DFT results

* L1_2-Co₃Ta (Ta richness = 0.8): VASP (PBEsol) average surface energy per unit area 2.95 J m-2, work function spread 473 meV, averaged surface stress 2.26 N/m
* IrAl (B₂) structure at a richness in aluminum of 0.32: VASP (PBEsol) average surface energy per unit area 2.17 J m-2, surface share of the most exposed facets 87.2 %, work function spread 131 meV
* RhAl (B₂) structure at a richness in aluminum of 0.32: VASP (PBEsol) average surface energy per unit area 2.09 J m-2, surface share of the most exposed facets 99.6 %, work function spread 17 meV
* RuAl (B₂) structure at a richness in aluminum of 0.8: our DFT code (PBE, five facets) average surface energy per unit area 1.48 J m-2, proportion of {100} facets 91.2 %, work function spread 158 meV, averaged surface stress -1.76 N/m